- Pt2AuCu2Pd3 (C2/m): GGA-PBEsol volume per atom 14.3 A^3/atom
- Ag2Ta5Hf (P-4m2): PET-OMAD-S (machine-learned potential) volume per atom 17.7 A^3/atom
- Pb3SeTe2 (Pmmn): r²SCAN volume per atom 33.1 A^3/atom
- TiWO4 (P2_12_12): GGA-PBEsol volume per atom 10.7 A^3/atom
- Pd3V4 (P6/mmm): r²SCAN volume per atom 14.3 A^3/atom
- Zn2Hg2STe3 (Cm): r²SCAN volume per atom 29.5 A^3/atom
- GaY3O (Cmcm): GGA-PBEsol volume per atom 20.4 A^3/atom
- AuAgK2S2 (C2/m): PET-OMat-S+D3(BJ) (machine-learned potential) volume per atom 25.9 A^3/atom
- Ti3ScP2 (I4mm): GGA-PBEsol volume per atom 15.1 A^3/atom
- CdPb3SSe3 (P4mm): PET-OMAD-S (machine-learned potential) volume per atom 26.3 A^3/atom
- ZrTi3PdAu (I4/mmm): r²SCAN volume per atom 17.5 A^3/atom
- InNiRh2C (P4/mmm): HSE03 volume per atom 12.8 A^3/atom